Formula, Space group, Case, Functional, Remark, Result
silver hexafluorosilicate, "C2/m, No. 12", valence-band holes, HSE06 with spin–orbit coupling, "The holes are so heavy that they may hop rather than move in bands, which the calculation assumes", maximum power factor per unit relaxation time (PF/τ) at room temperature 9.0 ×10¹⁰ W/(m K² s); maximum power factor per unit relaxation time (PF/τ) at 600 K 9.1 ×10¹⁰ W/(m K² s); maximum power factor per unit relaxation time (PF/τ) at 900 K 8.1 ×10¹⁰ W/(m K² s)
ferroelectric lithium niobate, -, valence-band holes, r²SCAN with spin–orbit coupling, -, 300 K Seebeck coefficient when doped to 1e+18 carriers per cubic centimeter 778 μV/K; 300 K Seebeck coefficient when doped to 1e+19 carriers per cubic centimeter 580 μV/K; 300 K Seebeck coefficient when doped to 1e+20 carriers per cubic centimeter 386 μV/K; 300 K Seebeck coefficient when doped to 1e+21 carriers per cubic centimeter 211 μV/K
Ag2FeKO8V2, "P-3, No. 147", -, r²SCAN+U, -, enthalpy of formation -1.84 eV per atom
F4KOV, "P21/c, No. 14", -, r2SCAN meta-GGA, -, √⟨u²⟩ per Cartesian component for K at 0 K 0.068 Å; √⟨u²⟩ per Cartesian component for V at 0 K 0.047 Å; √⟨u²⟩ per Cartesian component for O at 0 K 0.076 Å; √⟨u²⟩ per Cartesian component for F at 0 K 0.072 Å